Simulation summary

An O atom (bonded to 2 In and 1 Zn; 3.32 Å from the defect) at an O vacancy holding one H (charge -1; as H on metal; the missing O was bonded to 4 In; nearest metals In at 1.9 Å, In at 2.0 Å, In at 2.5 Å, In at 2.7 Å and Ga at 3.6 Å) in amorphous InGaZnO4 with a low mass density of 5.53 g cm⁻³ was studied in HSE06 on r2SCAN geometries (remark: such values missed their lab check; a learned potential made the glass; metals trap two of the electrons, and in HSE06 such forms are almost never as stable as charge +1; includes a lasting rearrangement of the glass), where its ¹⁷O NMR quadrupolar coupling parameter C_Q equals 4.88 MHz.